Calculated properties

crystal; symmetry; theory; calculated band gap [eV]
VNiB; Pnma; HSE06 hybrid DFT; 0.00
La2TiSeS4; Pmc21; HSE06 hybrid DFT; 0.45